First-principles data

compound  symmetry  functional  remark  result
Mg2VO3  Fddd  Boltzmann equation in r2SCAN+U  without scattering by spins  ratio of maximum to minimum directional lattice thermal conductivity at room temperature from the Boltzmann transport equation with r2SCAN+U 1.32; lattice thermal conductivity along the least conductive direction at room temperature (BTE, r2SCAN+U) 20.24 W/(m·K); κl,avg (300 K, phonon BTE, r2SCAN+U) 23.92 W/(m·K); average lattice thermal conductivity at room temperature for a grain size of 20 nm (r2SCAN+U) 6.9 W/(m·K)
FeSbO4  P21/c  r2SCAN+U  without scattering by spins  lattice thermal conductivity along the a axis at room temperature from the Boltzmann transport equation with r2SCAN+U 23.06 W/(m·K); lattice thermal conductivity along the b axis at room temperature (BTE, r2SCAN+U) 17.56 W/(m·K); κL along c at room temperature (r2SCAN+U, phonon BTE) 22.12 W/(m·K); phonon thermal conductivity κph in the direction where it is highest, from the Boltzmann equation with r2SCAN+U at room temperature 23.97 W/(m·K); directionally averaged isotopically pure lattice thermal conductivity κ_lat at room temperature from the Boltzmann transport equation with r²SCAN+U 19.92 W/(m·K)